Simulation summary

We ran WC on PbSr4S5 [I4/m] and found that its calculated E_gap is 2.3 eV.

We ran r²SCAN on WCu5 [R32] (remark: doubtful: the cells may be in different spin or electronic states, so their differences needn't come from the stated change) and found that its c-axis resistivity scaling figure of merit (ρ0λ) is 24.38 10⁻¹⁶ Ω m².

We ran PET-OMat-S (machine-learned potential) on InWV2 [P4/mmm] (lattice parameters set to Ti2WIn values) and found that its lowest zone-center optical phonon frequency (negative if imaginary) is 93.10 cm^-1.

We ran PET-MAD-S 1.6 (machine-learned potential) on PbZnP2 [I-42d] (remark: without LO-TO splitting) and found that its highest optical phonon frequency at Γ is 325 cm^-1.

When Ti3VO6 [R3] is calculated with PBEsol, the E_f is -2.9 eV/atom.

We ran PBEsol on CuZn2CoMg2 [C2/m] and found that its density of states within about 0.2 eV of the Fermi energy is 0.439 states/eV per atom.

We ran PBEsol on SrLiSb [P4/nmm] and found that its incompressibility is 36 GPa.

When Ga2Ru [I4/mmm] is calculated with GAM, the incompressibility is 166 GPa.

When Zn3BiClI2 [Pm] is calculated with PBEsol (remark: without LO-TO splitting), the highest optical phonon frequency at Γ is 215 cm^-1.

When ordered TlGaS1.5Te0.5 [P3m1] is calculated with r²SCAN, the calculated E_gap is 0.4 eV.

We ran PET-OMat-S (machine-learned potential) on Ga6PAs3Sb2 [P3m1] and found that its cell volume per atom is 25 A^3/atom.

We ran r2SCAN+SOC on Ga3SbN3As [P3m1] and found that its cell volume per atom is 15 A^3/atom.

When ordered Ba0.5Sr0.5Mg2 [Imm2] is calculated with r2SCAN+D3(BJ)+SOC, the density of states within about 0.2 eV of the Fermi energy is 0.785 states/eV per atom.

When Ag3PSe4 [P-43m] is calculated with PBEsol, the cell volume per atom is 24 A^3/atom.

We ran PET-OMAD-S (machine-learned potential) on ordered Cd0.5Hg0.5S0.875Se0.125 [P3m1] and found that its E_f is -0.4 eV/atom.

When Hf2TiSe6 [P-3m1] is calculated with HSE06+D3(BJ), the lowest zone-center optical phonon frequency (negative if imaginary) is 24.51 cm^-1.

When AlZnCa [P4/nmm] is calculated with vdW-DF-cx, the density of states within about 0.2 eV of the Fermi energy is 0.498 states/eV per atom.

When TaHfSe2Te2 [P-3m1] is calculated with optB88-vdW, the lowest zone-center optical phonon frequency (negative if imaginary) is 10.81 cm^-1.

We ran r2SCAN+rVV10 on PbCs2F6 [P-3m1] (1.5 GPa) and found that its cell volume per atom is 18 A^3/atom.

We ran LDA on AgY2Cd [Fm-3m] and found that its lowest zone-center optical phonon frequency (negative if imaginary) is 65.66 cm^-1.

We ran HSE06 on V3HfC4 [Pm-3m] and found that its calculated E_gap is 0.0 eV.

We ran r2SCAN+D3(BJ)-ATM on Ag2AsPN4 [I-4] and found that its cell volume per atom is 12 A^3/atom.

We ran r2SCAN+D3(BJ) on AuSI [P-1] and found that its calculated E_gap is 0.4 eV.

We ran r2SCAN-L on HfSnO3 [R3m] and found that its calculated minimum direct energy gap is 2.953 eV.